rev-vdW-DF2 predicts that Mo1 Nb1 Ta1 W1 [P4/nmm, no. 129] (remark: doubtful: it includes the strain energy of another functional's geometry) has an E − E(F-43m ordering) of -2.600 meV per atom.

HSE06 hybrid DFT gives Al1 Cu1 Ir1 Zr1 [P-43m, no. 215] (remark: doubtful: it includes the strain energy of another functional's geometry) an E − E(F-43m ordering) of 68.62 meV per atom.

PET-OMAD-S (machine-learned potential) gives Al1 Ca1 Ir1 Ti1 [P4/nmm, no. 129] an E − E(F-43m ordering) of 57.79 meV per atom.

DFT-LDA gives Ba1 Cd1 Na1 Sb1 [P-43m, no. 215] (remark: doubtful: it includes the strain energy of another functional's geometry) an E − E(F-43m ordering) of 97.08 meV per atom.

DFT-LDA gives HfIrSb [P42/mmc] (remark: doubtful: it includes the strain energy of another functional's geometry) an E − E(F-43m ordering) of 364.9 meV per atom.

MACE-MPA-0 (machine-learned potential) gives In1 Li1 Ni1 Zr1 [P4/nmm, no. 129] an E − E(F-43m ordering) of 166.8 meV per atom.

SOGGA gives Co1 Ga1 Ru1 Ta1 [P4/nmm, no. 129] (remark: doubtful: it includes the strain energy of another functional's geometry) an E − E(F-43m ordering) of -62.90 meV per atom.

HSE06 hybrid DFT predicts that K1 Li1 O4 Se1 [I-4m2, no. 119] (remark: doubtful: it includes the strain energy of another functional's geometry) has an E − E(F-43m ordering) of 810.4 meV per atom.

SOGGA gives Fe1 Hf1 In1 Rh1 [P-42m, no. 111] (remark: doubtful: it includes the strain energy of another functional's geometry) an E − E(F-43m ordering) of -6.359 meV per atom.

BEEF-vdW predicts that PdAgZnAl [P42/mmc] (remark: doubtful: it includes the strain energy of another functional's geometry) has an E − E(F-43m ordering) of 0.590 meV per atom.

PET-OMat-S (machine-learned potential) gives Fe1 Mg1 Mn1 V1 [P4/nmm, no. 129] an E − E(F-43m ordering) of -91.59 meV per atom.

rigid-ion Morse (force field) predicts that O4 Si1 Sn1 [Pmma, no. 51] has an E − E(F-43m ordering) of 37.11 meV per atom.

MACE-MPA-0 (machine-learned potential) predicts that Mg1 Pt1 Rh1 Sc1 [P42/mmc, no. 131] has an E − E(F-43m ordering) of 15.81 meV per atom.

HSE06 hybrid DFT gives Cs1 Hg1 Rb1 Te1 [P-43m, no. 215] an E − E(F-43m ordering) of -6.197 meV per atom.

DFT-LDA gives Co1 Ge1 V1 [P-43m, no. 215] (remark: doubtful: it includes the strain energy of another functional's geometry) an E − E(F-43m ordering) of 295.9 meV per atom.

PET-OMat-S (machine-learned potential) gives Co1 Ga1 Ni1 Ta1 [P4/nmm, no. 129] an E − E(F-43m ordering) of -23.09 meV per atom.

r2SCAN meta-GGA predicts that Ba1 Hf1 Nb1 O6 Pb1 [P4/nmm, no. 129] has an E − E(F-43m ordering) of 2.639 meV per atom.

MACE-MPA-0 (machine-learned potential) predicts that MnRhCoAl [P42/mmc] has an E − E(F-43m ordering) of 25.69 meV per atom.

rev-vdW-DF2 gives MgZrRuRh [P-43m] (remark: doubtful: it includes the strain energy of another functional's geometry) an E − E(F-43m ordering) of 3.662 meV per atom.

SCAN+rVV10 gives Cu1 Mg1 Sc1 Zn1 [P4/nmm, no. 129] (remark: doubtful: it includes the strain energy of another functional's geometry) an E − E(F-43m ordering) of 51.49 meV per atom.

PET-OMAD-S (machine-learned potential) gives ZrPdCuIn [P4/nmm] an E − E(F-43m ordering) of 6.372 meV per atom.

RPA@r2SCAN predicts that MoMnAs [P4/nmm] has an E − E(F-43m ordering) of 284.5 meV per atom.

r2SCAN meta-GGA gives Ba1 Ge1 Hg1 Sr1 [P-43m, no. 215] (remark: doubtful) an E − E(F-43m ordering) of 74.07 meV per atom.

HSE12s predicts that Hf1 Mg1 Pt1 Zn1 [P-42m, no. 111] (remark: doubtful: it includes the strain energy of another functional's geometry) has an E − E(F-43m ordering) of 26.38 meV per atom.